crystal & symmetry & case & functional & surface energy [J/m2] \\
\hline
Ir2Mg & #194 & (11-22) slab & DFT-PBEsol & 2.14 \\
BPt8Y2 & #38 & (160) slab & DFT-r2SCAN & 1.58 \\
Ge4NiRh & #123 & (101) slab, spin polarisation off & DFT-r2SCAN & 0.78 \\
Cr11Mo5 & #6 & (010) slab & r²SCAN+rVV10 & 3.03 \\
GaNZr2 & #194 & (10-11) slab & DFT-r2SCAN & 1.70 \\
Ag4Ga4Sr3 & #71 & (121) slab & DFT-r2SCAN & 0.68 \\
Ni3V2O8 & Cmce & (110) surface & r²SCAN+U+rVV10 & 1.29 \\
AgSe3Sn2 & #71 & (112) slab & r²SCAN+rVV10 & 0.46 \\